DFT results

[DFT (LDA)] ordered Ta₁.₅Nb₁.₅Ge (R32, #155) (remark: doubtful: it includes the strain energy of another functional's geometry): E_f = -0.26 eV atom⁻¹
[DFT (r2SCAN)] MnSn (P4/mmm) (remark: doubtful: it includes the strain energy of another functional's geometry): E_f = 0.13 eV atom⁻¹
[rev-vdW-DF2] MoNbCN (P4/mmm, #123) (remark: doubtful: it includes the strain energy of another functional's geometry): E_f = -0.47 eV atom⁻¹
[PET-MAD-S 1.6 (machine-learned potential)] Ga₂InAsSb₂ (P3m1, #156): E_f = -0.23 eV atom⁻¹